[HSE06 ΔSCF on r2SCAN geometries] amorphous In-Ga-Zn-O (In:Ga:Zn = 4:1:1), O atom (neighbours In at 2.08 Å (which has 4 O), In at 2.19 Å (5 O), In at 2.22 Å (5 O); 2.12 Å from the defect) at an O vacancy with one H 4.0 Å away (charge -1; as H on metal; the missing O was bonded to 4 In; the metals nearest to the vacant site are In at 1.7 Å, In at 1.9 Å, In at 2.0 Å, Zn at 3.7 Å and Ga at 3.8 Å) (remark: not checked against measurements; a learned potential made the glass; metals trap two of the electrons, and in HSE06 such forms are almost never as stable as charge +1; without the cell's charged background, about 0.2 eV higher per unit of positive charge): core-level O 1s binding-energy shift (relative to its element's mean in the defect-free film) = -0.84 eV
[r2SCAN ΔSCF] amorphous In-Zn oxide (In:Zn = 1:3), O atom (neighbours Zn at 1.93 Å (which has 4 O), Zn at 1.94 Å (4 O), Zn at 1.94 Å (4 O), In at 2.26 Å (6 O)), defect-free, quenched sample 5 (remark: not checked against measurements; a learned potential made the glass): core-level O 1s binding-energy shift (relative to its element's mean in the defect-free film) = -0.18 eV
[HSE06 ΔSCF on r2SCAN geometries] β-Ga2O3, Zr_Ga-Li_Ga pair, charge -1, on the Ga site with 6 O at 1.94 to 2.07 Å, atom: O with 1 Ga at 1.81 Å, 1 Zr at 1.94 Å and 1 Li at 2.14 Å, 1.9 Å from the defect (remark: such values missed their lab check): core-level O 1s binding-energy shift (relative to the same site in the perfect crystal) = -0.74 eV, core-level O 1s binding-energy shift (relative to the mean over O's sites in the perfect crystal) = -0.97 eV
[HSE06 ΔSCF on r2SCAN geometries] amorphous Ga-Zn mixed oxide with a molar Ga-to-Zn ratio of 1:1, O atom (neighbours Ga at 1.81 Å (which has 4 O), Zn at 1.89 Å (4 O), Ga at 1.90 Å (3 O); 2.96 Å from the defect) at an O vacancy (charge 0; the missing O was bonded to 1 Ga and 2 Zn; nearest metals Ga at 1.5 Å, Zn at 1.8 Å, Zn at 2.1 Å, Ga at 2.8 Å and Ga at 3.3 Å) (remark: not checked against measurements; a learned potential made the glass): core-level O 1s binding-energy shift (relative to its element's mean in the defect-free film) = -0.04 eV
[HSE06 ΔSCF on r2SCAN geometries] amorphous In-Ga-Zn oxide (In:Ga:Zn = 3:1:2), O atom (of a hydroxyl; neighbours Zn at 2.09 Å (which has 5 O), In at 2.21 Å (6 O), In at 2.39 Å (6 O); H at 0.972 Å; 0.97 Å from the defect) at interstitial H (charge -1; as a hydroxyl; nearest metals In at 2.5 Å, In at 2.6 Å, Zn at 2.6 Å, Zn at 2.7 Å and Zn at 2.7 Å) (remark: a learned potential made the glass; metals trap two of the electrons, and in HSE06 such forms are almost never as stable as charge +1; includes a lasting rearrangement of the glass; without the cell's charged background, about 0.2 eV higher per unit of positive charge): core-level O 1s binding-energy shift (relative to its element's mean in the defect-free film) = 1.38 eV
[HSE06 ΔSCF on r2SCAN+rVV10 geometries] (-111)-oriented monoclinic ZrO2 after surface hydroxylation (4.5 × 10¹⁴ OH/cm² in bridging sites), O atom (bonded to C and Si, and to Zr of the surface; one of 3 alike) of intact adsorbed Si(OEt)4, at a coverage of 0.75/nm² (remark: not checked against measurements; a bond of the surface opens): core-level O 1s binding-energy shift (relative to O bonded to C and Si in gaseous Si(OEt)4) = -0.39 eV
[r2SCAN ΔSCF] amorphous In-Ga-Zn-O (In:Ga:Zn = 2:3:1), O atom (of a hydroxyl; neighbours Ga at 2.18 Å (which has 5 O), In at 2.21 Å (6 O), In at 2.45 Å (4 O); H at 0.971 Å; 0.97 Å from the defect) at interstitial H (charge -1; as a hydroxyl; nearest metals Ga at 2.5 Å, In at 2.7 Å, Ga at 2.9 Å, In at 2.9 Å and Ga at 3.1 Å) (remark: a learned potential made the glass; metals trap two of the electrons, and in HSE06 such forms are almost never as stable as charge +1; without the cell's charged background, about 0.2 eV higher per unit of positive charge): core-level O 1s binding-energy shift (relative to its element's mean in the defect-free film) = 0.75 eV
[PBEsol ΔSCF on HSE06 geometries] HfO2/SiO2 on s-Si0.75Ge0.25(001) (pseudomorphic to Si), O atom (bonded to 2 Si at 1.61 to 1.64 Å with an angle of 132°; 4.2 Å from the defect's centre; 0.8 Å into the amorphous SiO2 from the Si0.75Ge0.25/SiO2 interface at the channel's upper face) at a Si vacancy with added 2 H (charge -1; spin moment 1 μB; 2.5 Å into the Si0.75Ge0.25 from the Si0.75Ge0.25/SiO2 interface at the channel's upper face) in a stack (remark: atoms' shifts narrowly missed their lab check; one small model of the interface; the alloy is an ordered stand-in; the mean of any spin-split line): core-level O 1s binding-energy shift (relative to the same atom without the defect) = -0.09 eV
[r2SCAN ΔSCF] amorphous In-Ga-Zn oxide (In:Ga:Zn = 1:4:1), O atom (neighbours Ga at 1.91 Å (which has 4 O), Ga at 1.94 Å (5 O), Ga at 2.04 Å (5 O), In at 2.51 Å (6 O); 2.64 Å from the defect) at an O vacancy holding one H (charge +1; as H on metal; the missing O was bonded to 2 Ga; nearest metals Ga at 1.8 Å, Ga at 2.4 Å, Zn at 2.7 Å, Ga at 2.9 Å and Zn at 3.0 Å) (remark: not checked against measurements; a learned potential made the glass; without the cell's charged background, about 0.2 eV higher per unit of positive charge): core-level O 1s binding-energy shift (relative to its element's mean in the defect-free film) = 0.78 eV
[r2SCAN ΔSCF] amorphous In-Ga-Zn-O (In:Ga:Zn = 1:1:2), O atom (neighbours Ga at 1.85 Å (which has 4 O), Zn at 1.90 Å (4 O), Ga at 1.94 Å (3 O); 3.09 Å from the defect) at an O vacancy holding one H (charge -1; as H on metal; the missing O was bonded to 1 Ga and 2 Zn; nearest metals Zn at 1.6 Å, Ga at 1.7 Å, Zn at 2.1 Å, Zn at 3.2 Å and Ga at 3.3 Å) (remark: not checked against measurements; a learned potential made the glass; it may ionize in a larger cell; metals trap two of the electrons, and in HSE06 such forms are almost never as stable as charge +1; without the cell's charged background, about 0.2 eV higher per unit of positive charge): core-level O 1s binding-energy shift (relative to its element's mean in the defect-free film) = -0.21 eV
[PBEsol ΔSCF on HSE06 geometries] Si(001)–Al2O3 interface, O atom (bonded to 3 Al at 1.77 to 1.97 Å; 2.3 Å from the defect's centre; 5.2 Å into the amorphous Al2O3 from the interface) at an O vacancy (charge +2; 6.7 Å into the amorphous Al2O3 from the interface) in a stack (remark: atoms' shifts narrowly missed their lab check; one small model of the interface; includes a wider rearrangement of the stack; atoms move off their sites): core-level O 1s binding-energy shift (relative to the same atom without the defect) = 0.58 eV, initial-state part of the O 1s shift (relative to the same atom without the defect) = 0.58 eV, final-state (screening) part of the O 1s shift (relative to the same atom without the defect) = 0.00 eV
[HSE06 ΔSCF] amorphous Al2O3 on amorphous In3GaZn2O8, O atom (bonded to 1 H at 0.99 Å, 1 Al at 1.94 Å and 1 In at 2.27 Å; bonded to the added H; 0.6 Å into the amorphous In3GaZn2O8 from the interface) at an In vacancy with added H (charge 0; 1.7 Å into the amorphous In3GaZn2O8 from the interface) in a stack (remark: atoms' shifts narrowly missed their lab check; one small model of the interface): core-level O 1s binding-energy shift (relative to the mean line inside the amorphous In3GaZn2O8 without the defect) = 0.95 eV
[r2SCAN ΔSCF on r2SCAN+rVV10 geometries] dehydrated a-SiO2 (strained, exposed Si sites, 1.4 free OH nm⁻²), O atom (bonded to C and Si, and to Si of the surface) of intact adsorbed SiPh(OMe)3, at a coverage of 0.69/nm² (remark: not checked against measurements; one small patch, and a learned potential made the glass; the surface is metastable, as it has a lower form; at best metastable, as a reacted form is lower): core-level O 1s binding-energy shift (relative to O bonded to C and Si in gaseous SiPh(OMe)3) = 2.18 eV, initial-state part of the O 1s shift (relative to O bonded to C and Si in gaseous SiPh(OMe)3) = 3.22 eV, final-state (screening) part of the O 1s shift (relative to O bonded to C and Si in gaseous SiPh(OMe)3) = -1.04 eV
[HSE06 ΔSCF on r2SCAN geometries] amorphous In-Ga-Zn-O (In:Ga:Zn = 2:1:3), O atom (of those within 4 Å) whose 1s level changes most at an O vacancy (charge 0) (remark: not checked against measurements; a learned potential made the glass; some sites may ionize in a larger cell; some sites include a lasting rearrangement of the glass): core-level O 1s binding-energy shift (relative to its element's mean in the defect-free film, mean over the 5 sites where it's bonded to 1 In, 1 Ga and 2 Zn) = 0.31 eV
[r2SCAN ΔSCF] amorphous Ga-Zn oxide (Ga:Zn = 1:2), O atom (neighbours Zn at 1.93 Å (which has 4 O), Zn at 1.94 Å (4 O), Zn at 1.96 Å (4 O), Zn at 2.05 Å (5 O); 2.56 Å from the defect) at an O vacancy (charge 0; the missing O was bonded to 1 Ga and 3 Zn; nearest metals Ga at 1.4 Å, Zn at 1.6 Å, Zn at 2.2 Å, Zn at 2.3 Å and Zn at 3.2 Å) (remark: not checked against measurements; a learned potential made the glass): core-level O 1s binding-energy shift (relative to its element's mean in the defect-free film) = -0.31 eV
[r2SCAN ΔSCF] cubic O3Sc2 [Ia-3, No. 206], Zr_Sc-F_O pair, charge -2, on the Sc site with 6 O at 2.08 to 2.16 Å, atom: O with 3 Sc at 2.05 to 2.21 Å and 1 Zr at 2.06 Å, 2.1 Å from the defect (remark: such values missed their lab check): core-level O 1s binding-energy shift (relative to the perfect crystal) = -0.31 eV, initial-state part of the O 1s shift (relative to the perfect crystal) = -0.22 eV, final-state (screening) part of the O 1s shift (relative to the perfect crystal) = -0.09 eV